First-principles data

F-terminated Si(100)-(2×1) (one F per dimer atom), etch step (*Ge)(*Si)SiF2 + F2(g) → (*Ge)SiF3 + *SiF (F2 breaking the Si-Si back bond; once the site has reacted with 1 F2; Ge in place of one of the site's Si neighbours), 1.18 nm² cell / HSE06-D3(BJ)//r2SCAN+rVV10 (remark: its k-points omit Γ, so the gap may be too wide) / calculated gap of the thin slab with its surface states (before the step) 1.91 eV / highest occupied level of the slab (before the step, relative to vacuum) -7.09 eV / lowest unoccupied level of the slab (before the step, relative to vacuum) -5.18 eV / calculated gap of the thin slab with its surface states (after the step, with any gaseous product gone) 2.08 eV / highest occupied level of the slab (after the step, with any gaseous product gone, relative to vacuum) -7.21 eV / lowest unoccupied level of the slab (after the step, with any gaseous product gone, relative to vacuum) -5.13 eV
2H-WS2:Nb (P63/mmc, 12.5% W-site substitution, [Nb] = 2.3×10²¹ cm⁻³), bulk layered crystal, periodic array of neutral dopants, at the undoped r2SCAN+rVV10 lattice, no spin-orbit coupling / r2SCAN on r2SCAN+rVV10 geometries (remark: the same calculation in HSE06 missed its lab check) / optical effective mass along c (undoped host with as many holes in rigid bands) 1.12 m_e / optical effective mass perpendicular to c (undoped host with as many holes in rigid bands) 0.761 m_e